DFT results

When CaRuB2O6 (R-3) is calculated with r2SCAN, the net magnetic moment is 0.00 μB per atom. When V2Mn4Al3 (P-3m1) is calculated with r2SCAN, the net magnetic moment is 0.00 μB per atom. When Fe2Sr3O5Br2 (I4/mmm) is calculated with r²SCAN+U+rVV10, the net magnetic moment is 0.00 μB per atom. We ran r²SCAN+rVV10 on the potassium mercury tin bromide KHg2SnBr8 (P-1) and found that its net magnetic moment is 0.00 μB per atom. We ran r2SCAN on the zirconium silver carbide Zr2AgC (R-3m) and found that its net magnetic moment is 0.17 μB per atom. We ran r²SCAN+U+rVV10 on Co2TeO3Cl2 (P21/m) and found that its net magnetic moment is 0.00 μB per atom. When La3Pt intermetallic (Pnma) is calculated with r2SCAN, the net magnetic moment is 0.00 μB per atom. We ran r2SCAN on MnPd2Ag intermetallic (P4/mmm) and found that its net magnetic moment is 0.00 μB per atom. When the iron boride Fe4B3 (C2/c) is calculated with r2SCAN, the net magnetic moment is 1.23 μB per atom. When Co2NaAs3O10 (P-1) is calculated with r²SCAN+U, the net magnetic moment is 0.00 μB per atom. When CaScMg2 intermetallic (P4/mmm) is calculated with r2SCAN, the net magnetic moment is 0.07 μB per atom. We ran r2SCAN on ScZrTi2Sb2 (I4mm) and found that its net magnetic moment is 0.00 μB per atom.